Simulation summary

NdAg2Ge2 (space group I4/mmm, No. 139) was studied in r2SCAN, where its resistivity–mean free path product along the worst axis equals 24.4 ×10⁻¹⁶ Ω m².